Computed values

| Crystal | Space group | System | measured | Theory | Remark | Result |
|---|---|---|---|---|---|---|
| tetragonal Ti5Nb4Ir | P4/mmm, no. 123 | - | - | DFT-LDA | - | electronic DOS in a window of about ±0.2 eV centered on the Fermi energy 1.488 states/eV per atom |
| orthorhombic AgAu2In | Cmc21, no. 36 | - | - | WC | - | electronic DOS in a window of about ±0.2 eV centered on the Fermi energy 0.292 states/eV per atom |
| rhombohedral InGa2B2Bi5 | R3m, no. 160 | +3.6% (0001) biaxial strain, out-of-plane dimension fixed | - | GGA-PBEsol | - | electronic DOS in a window of about ±0.2 eV centered on the Fermi energy 0.213 states/eV per atom; mean in-plane stress σ_∥ (positive = tensile) 3.261 GPa |
| tetragonal triiron aluminide | I4/mmm, no. 139 | -1% equibiaxial strain in (001) | unstrained Fe3Al (Fm-3m): ordered moment 2.2 μB (for Fe, Fe_I site with eight Fe neighbours, ordered compound) | GGA-PBEsol | - | electronic DOS in a window of about ±0.2 eV centered on the Fermi energy 0.979 states/eV per atom; spin polarization around the Fermi energy -35.51 %; largest local magnetic moment (spin contribution) 2.300 Bohr magnetons; elastic strain energy 1.402 meV/atom; mean in-plane stress σ_∥ (positive = tensile) -1.346 GPa |
| trigonal Ni2Cu | P-3m1, no. 164 | - | - | r²SCAN-L | - | electronic DOS in a window of about ±0.2 eV centered on the Fermi energy 1.212 states/eV per atom; ⟨v_F⟩ 2.764 10⁵ m/s; spin polarization around the Fermi energy -69.82 %; largest local magnetic moment (spin contribution) 0.536 Bohr magnetons |
| TaNb9 | P4/mmm | -1% biaxial strain in the (001) plane | - | rMS-RPBEl | doubtful: the k-mesh, or the interpolation on it, may be too coarse | electronic DOS in a window of about ±0.2 eV centered on the Fermi energy 1.532 states/eV per atom |
| tetragonal MgNbCo4Ga2 | P4/mmm, no. 123 | - | - | GGA-PBEsol | - | electronic DOS in a window of about ±0.2 eV centered on the Fermi energy 0.638 states/eV per atom; spin polarization around the Fermi energy 46.17 %; largest local magnetic moment (spin contribution) 0.303 Bohr magnetons |
| MnP-type MoAs | Pnma | +2% biaxial strain in the (001) plane, other dimensions held | - | r2SCAN meta-GGA | - | electronic DOS in a window of about ±0.2 eV centered on the Fermi energy 0.596 states/eV per atom; elastic strain energy 13.99 meV/atom; mean in-plane stress σ_∥ (positive = tensile) 6.410 GPa |
| Ti4C2AsSe | P-6m2 | - | - | DFT-LDA | - | electronic DOS in a window of about ±0.2 eV centered on the Fermi energy 0.459 states/eV per atom |
| rhombohedral Nb3Ru4In | R-3m, no. 166 | -0.75% equibiaxial strain in (0001) | - | DFT-LDA | - | electronic DOS in a window of about ±0.2 eV centered on the Fermi energy 1.038 states/eV per atom |
| tetragonal TiTa2Mo5 | I4/mmm, no. 139 | uniaxial [110] strain of +1.6% | - | GGA-PBEsol | - | electronic DOS in a window of about ±0.2 eV centered on the Fermi energy 0.749 states/eV per atom; elastic strain energy 2.143 meV/atom; σ (uniaxial, tension positive) 3.108 GPa |
| monoclinic TaPtS2Se2 | P2/m, no. 10 | P = 4 GPa | - | optB88-vdW | - | electronic DOS in a window of about ±0.2 eV centered on the Fermi energy 0.547 states/eV per atom |
| orthorhombic La4Ge2SSe | Cmmm, no. 65 | P = 0.5 GPa | - | GGA-PBEsol | - | electronic DOS in a window of about ±0.2 eV centered on the Fermi energy 0.309 states/eV per atom |
| FeCl2F6 | R-3 | on the lattice of OsCl2F6 | - | r²SCAN+D3(BJ) | doubtful: the average over energy may be far from the value at the Fermi level itself, and can even change the other way | electronic DOS in a window of about ±0.2 eV centered on the Fermi energy 0.614 states/eV per atom |
| La3LuRu4Sn2 | Amm2 | on the lattice of La3LuNi4Sn2 | - | GGA-PBEsol | - | electronic DOS in a window of about ±0.2 eV centered on the Fermi energy 0.903 states/eV per atom |
| orthorhombic PdNiCuSn | Pmmm, no. 47 | - | - | HSE06 hybrid DFT | - | electronic DOS in a window of about ±0.2 eV centered on the Fermi energy 0.312 states/eV per atom; ⟨v_F⟩ 7.904 10⁵ m/s |